Computed values

vdW-DF-C09 run on BaPbHgO₂I₂ in No. 8 (remark: doubtful) finished: CBM effective mass = 0.51 mₑ
PBEsol run on potassium hexafluorouranate(IV) (K₂UF₆) in No. 189 finished: a-axis length = 6.545 Å, c = 3.685 Å, theoretical density = 5.227 g/cm³, mean distance to the closest neighbouring atom = 2.366 Å [experiment: a = 6.54, c = 3.78 Å (β1), density 5.1 g/cm³ (β1, hexagonal, X-ray diffraction)]
PET-OMat-S (machine-learned potential) run on scandium copper germanide (ScCuGe) in No. 194 finished: minimum optical phonon frequency ω_min at the Γ point (imaginary modes negative) = -117.2 cm-1
PBEsol run on NiPd3 in Cmmm (remark: without LO-TO splitting) finished: ω_max(Γ) = 270 cm-1